{"formula": "Mn in place of Zn at the 180° domain wall on (21-30) in wurtzite ZnO", "case": "an IDB* with a kink every 2½ cells, whose step moves those kinks, charge 0, one defect per 89 Å² of wall", "xc": "r2SCAN+rVV10", "d_min(Mn) at the lowest-energy domain-wall site [Å]": 2.01, "net atomic charge of Mn from Bader analysis, most stable site at the DW [e]": 1.43, "magnetic moment of Mn (at its best place at the wall) [μB]": 4.46, "shortest bond length of Mn in the energetically favored domain [Å]": 2.03, "Bader atomic charge of Mn in the domain where it is most stable [e]": 1.43, "magnetic moment of Mn (in its preferred domain) [μB]": 4.46}